CaGe<sub>4</sub>O<sub>9</sub> (space group C2, No. 5), (010) plane strained biaxially by -1% by r²SCAN -> first-shell O bond distance (max.) 1.914 Å, strain perpendicular to the (010) plane 0.974 %